First-principles data

CeInSiS4 [P-1] by r²SCAN+rVV10 -> Si 3p PDOS per atom integrated over occupied states 2.2, S 3p PDOS per atom integrated over occupied states 4.6, occupied S 3p band center relative to the valence band maximum -3.33 eV
Mg$_{4}$Ga$_{5}$Al$_{2}$ [P2/m] by DFT-r2SCAN -> Ga 4s PDOS per atom integrated over occupied states 1.3, mean energy of the filled gallium 4s states measured from the Fermi level -5.93 eV, Ga 4p PDOS per atom integrated over occupied states 2.5, mean energy of the filled gallium 4p states measured from the Fermi level -3.41 eV, Al 3p PDOS per atom integrated over occupied states 2.5, mean energy of the filled aluminum 3p states measured from the Fermi level -3.64 eV
CoZnSn [Cmcm] by DFT-r2SCAN -> Co 3d PDOS per atom integrated over occupied states 8.1, mean energy of the filled cobalt 3d states measured from the Fermi level -1.64 eV, Zn 3d PDOS per atom integrated over occupied states 10, mean energy of the filled zinc 3d states measured from the Fermi level -7.62 eV, Sn 5s PDOS per atom integrated over occupied states 1.6, mean energy of the filled tin 5s states measured from the Fermi level -7.59 eV
Cs$_{3}$(B$_{12}$H$_{12}$)Br [R-3m] by DFT-r2SCAN -> Cs 5p PDOS per atom integrated over occupied states 6.0, occupied Cs 5p band center relative to the valence band maximum -6.57 eV, B 2p PDOS per atom integrated over occupied states 2.4, H 1s PDOS per atom integrated over occupied states 1.0, occupied H 1s band center relative to the valence band maximum -2.95 eV, Br 4p PDOS per atom integrated over occupied states 5.8